Calculated properties

(001)-oriented monoclinic HfO2 after surface hydroxylation (7.6 × 10¹⁴ OH/cm² in bridging sites), N atom (in C9H24HfN3; bonded to 2 C and Hf; one of 2 alike) of the adsorbed product of the step O-H* + Hf(NEtMe)4 → O-Hf(NEtMe)3* + HNEtMe, surface concentration Γ = 0.95 nm⁻²
functional: r²SCAN ΔSCF on r²SCAN+rVV10 geometries
remark: not checked against measurements; the product may have lower forms
N 1s BE shift with respect to N attached to 2 C and one Hf in gas-phase tetrakis(ethylmethylamino)hafnium: -0.45 eV
N 1s BE shift due to initial-state effects, relative to N coordinated by 2 C and Hf in gas-phase TEMAH: 0.37 eV
ΔBE_final-state(N 1s) relative to N bonded to 2 C and Hf in TEMAHf(g): -0.82 eV

bare Si(100), with buckled dimers (p(2×2)), N atom (bonded to 2 C and Zr, and to Si of the surface; one of 2 alike) of intact adsorbed Zr(NMe2)4, coverage 0.85 per nm²
functional: r²SCAN ΔSCF on r²SCAN+rVV10 geometries
remark: not checked against measurements
N 1s binding energy shift with respect to N bound to 2 C and one Zr in gas-phase TDMAZr: 1.40 eV
initial-state N 1s binding-energy shift vs. N bound to 2 C and Zr in Zr(NMe2)4(g): 3.00 eV
final-state (screening) part of the N 1s shift (relative to N bonded to 2 C and Zr in gaseous Zr(NMe2)4): -1.60 eV